First-principles data

DD-r²SCAN gives the point defect C_O in baddeleyite-type HfO₂ (4-coordinate O site, mean O–Hf bond length 2.20 Å, spin-only moments 1 μB (charge -1) and 0 μB (charge -2)) (remark: one charge is never the lowest (negative U); the host also self-traps holes; such values missed their lab check) an emission linewidth at 0 K for hole capture by the -2 charge state of 0.50 eV.